First-principles data

Re–Ir pair (neutral atoms, isolated), unrestricted formalism, lowest electronic state obtained; scalar-relativistic MP2 (remark: unlike r2SCAN's); N↑ − N↓ at 1.8 Å separation: 0.00